{"compound": "rhombohedral MnFe2Al", "space_group": "R-3m", "method": "DFT (LDA)", "maximum atom-resolved spin moment [Bohr magnetons]": 1.962}
{"compound": "monoclinic Hf2TiS6", "space_group": "C2/m", "system": "2D form, 2 monolayers", "method": "rev-vdW-DF2", "energy of cleavage [J m-2]": 0.3}
{"compound": "cotunnite-type thorium disulfide (001)", "system": "12.8 Å thick film", "method": "DFT (LDA)", "EA [eV]": 3.9}
{"compound": "tetragonal BiFeO2S", "space_group": "P4mm", "system": "neutral interstitial F atom (F_i), 30-atom supercell, referenced to the pure elements", "method": "DFT-r2SCAN", "remark": "doubtful: it includes the strain energy of another functional's geometry", "E_form [eV]": -1.0}